First-principles data

| Crystal | Symmetry | Case | Theory | Remark | Result |
|---|---|---|---|---|---|
| Rb2AgAuCl5F | #42 | - | DFT (r2SCAN) | - | reciprocal of the direction-averaged inverse hole effective mass 0.536 mₑ |
| Ba2GaNbO6 | Fm-3m | - | WC | doubtful | reciprocal of the direction-averaged inverse hole effective mass 1.250 mₑ |
| Zr3Pt2NiGe3 | #156 | -1% equibiaxial strain in (11-20) | DFT-PBEsol | - | reciprocal of the direction-averaged inverse hole effective mass 0.524 mₑ; E_strain 3.140 meV per atom; average in-plane stress (tensile positive) -2.788 GPa |
| LiGaSnSe4 | Ama2 | - | DFT-PBEsol | doubtful: the gap is so narrow that the bands may be inverted | reciprocal of the direction-averaged inverse hole effective mass 0.704 mₑ |
| BaCaMnO4 | I4mm | - | DFT-PBEsol | - | reciprocal of the direction-averaged inverse hole effective mass 1.679 mₑ; highest spin moment of any atom 2.366 μ_B |
| Sr2MoCdO6 | #225 | in the unit cell of Sr2UCdO6 | DFT (r2SCAN) | doubtful | reciprocal of the direction-averaged inverse hole effective mass 1.762 mₑ |
| Rb2SrSn2Te4 | #12 | - | DFT (r2SCAN) | - | reciprocal of the direction-averaged inverse hole effective mass 0.650 mₑ |
| PbAg2GeO4 | #23 | - | SCAN | - | reciprocal of the direction-averaged inverse hole effective mass 0.878 mₑ |